According to r²SCAN-D4//ωB97X-D3(BJ), the gas-phase dissociative electron attachment e⁻ + Ti(MeCp)I3 → Ti(MeCp)I2⁻ + I (remark: not checked against measurements) has a reaction threshold energy from thermochemistry at 0 K of 0.70 eV.

At the ωB97M-V//ωB97X-D3(BJ) level, the gas-phase ion-pair formation e⁻ + RuH(CO)4 → RuH(CO)3⁻ + CO⁺ + e⁻ (remark: not checked against measurements) shows a reaction threshold energy from thermochemistry at 0 K of 13.53 eV.

According to B2GP-PLYP-D3(BJ)//ωB97X-D3(BJ), the gas-phase ion-pair formation e⁻ + 4-MeOC6H4NH2 → C7H8NO⁺ (SMILES COc1ccc([NH])cc1) + H⁻ + e⁻ (parent molecule: 4-methoxyaniline) (remark: not checked against measurements) has a reaction threshold energy from thermochemistry at 0 K of 10.17 eV.

According to B2GP-PLYP-D3(BJ)//ωB97X-D3(BJ), the gas-phase dissociative ionization e⁻ + Ta(O)H(OiPr)2 → TaO(OiPr)2⁺ + H + 2 e⁻ (remark: not checked against measurements) has a reaction threshold energy from thermochemistry at 0 K of 10.31 eV.

At the PBE0-D3(BJ)//ωB97X-D3(BJ) level, the gas-phase DEA reaction GaCl3(NH3) + e⁻ → GaCl2(NH3) + Cl⁻ (remark: not checked against measurements) shows a reaction threshold energy from thermochemistry at 0 K of 0.90 eV.

At the B2GP-PLYP-D3(BJ)//ωB97X-D3(BJ) level, the gas-phase DI channel e⁻ + InF(OH)2 → 2e⁻ + In(OH)2⁺ + F (remark: not checked against measurements) shows a reaction threshold energy from thermochemistry at 0 K of 12.25 eV.

According to PBE0-D3(BJ)//ωB97X-D3(BJ), the gas-phase dissociative electron attachment e⁻ + PMe2(iPr) → PMe2 + iPr⁻ (remark: not checked against measurements) has a reaction threshold energy from thermochemistry at 0 K of 3.15 eV.

At the r²SCAN-D4//ωB97X-D3(BJ) level, the gas-phase dissociative electron attachment e⁻ + GeCl3(NEtMe) → GeCl3⁻ + NEtMe (remark: not checked against measurements) shows a reaction threshold energy from thermochemistry at 0 K of -0.99 eV.

At the PBE0-D3(BJ)//ωB97X-D3(BJ) level, the gas-phase dissociative ionization e⁻ + YFCl2 → YFCl⁺ + Cl + 2 e⁻ (remark: not checked against measurements) shows a reaction threshold energy from thermochemistry at 0 K of 11.75 eV.

At the ωB97M-V//ωB97X-D3(BJ) level, the gas-phase dissociative electron attachment e⁻ + ReO3F → ReO3⁻ + F (remark: not checked against measurements) shows a reaction threshold energy from thermochemistry at 0 K of 1.73 eV.

According to B2GP-PLYP-D3(BJ)//ωB97X-D3(BJ), Fe⁻ production from gas-phase FeO by electron attachment with O atom loss (remark: not checked against measurements) has a reaction threshold energy from thermochemistry at 0 K of 3.30 eV.

At the r²SCAN-D4//ωB97X-D3(BJ) level, the reaction SnOF(g) + e⁻ → SnF⁻(g) + O(g) (remark: not checked against measurements) shows a reaction threshold energy from thermochemistry at 0 K of 2.39 eV.

At the PBE0-D3(BJ)//ωB97X-D3(BJ) level, the gas-phase dissociative electron attachment e⁻ + SiF3(OPh) → SiF2(OPh)⁻ + F (remark: not checked against measurements) shows a reaction threshold energy from thermochemistry at 0 K of 4.43 eV.

At the r²SCAN-D4//ωB97X-D3(BJ) level, the reaction RuH2F(g) + e⁻ → RuHF⁻(g) + H(g) (remark: not checked against measurements; a species has a lower, rearranged form) shows a reaction threshold energy from thermochemistry at 0 K of 0.69 eV.

According to PBE0-D3(BJ)//ωB97X-D3(BJ), the gas-phase dissociative electron attachment e⁻ + MoCl2(OEt) → MoCl(OEt) + Cl⁻ (remark: not checked against measurements) has a reaction threshold energy from thermochemistry at 0 K of 0.70 eV.

According to PBE0-D3(BJ)//ωB97X-D3(BJ), the reaction MnI(CO)5(g) + e⁻ → Mn(CO)5⁻(g) + I(g) (remark: not checked against measurements; the double hybrid and the other functionals disagree) has a reaction threshold energy from thermochemistry at 0 K of -0.26 eV.